Simulation summary

Calculations on 6H-zinc(II) sulfide (started as P63mc (form 2)) with PBEsol yield an E_f of -0.90 eV per atom. In the lab, ZnS (zinc blende, F-43m) shows a formation enthalpy of -1.05 eV/atom (298 K).
With PBEsol, we obtain for In2AlGaN4 (space group P3m1) a volume of 13.1 Å3/atom.
Calculations on a two-dimensional structure of Sb2SeTe2 with PBE (remark: doubtful) yield an electron affinity χ of 4.25 eV.
Calculations on CaTi2Cr2O9 (space group Pmmn) with PBE+U yield a lattice constant a of 3.743 Å, a unit-cell edge length b of 14.33 Å and a c of 6.667 Å.
With RPBE+D3, we obtain for tetrafluorosilane (SiF4) (space group I4/mmm) (at 2 GPa) a conduction-band effective mass of 0.63 m_e.
With PET-OMat-S (machine-learned potential), we obtain for Ti (space group Fm-3m) a bulk elastic modulus of 85 GPa. Measurements on Ti (P63/mmc) find a bulk modulus of 105.1 GPa (300 K).
Calculations on Si3C (space group P3m1) (at 4.5 GPa) with GFN1-xTB (tight binding) yield an average DOS within approximately ±0.4 eV of the Fermi level of 0.133 states/eV per atom.
With PBEsol, we obtain for MgSnZn2O4 (space group P-42m) (+0.8% uniaxial strain along [001]) (remark: doubtful) a conduction-band effective mass of 0.41 m_e.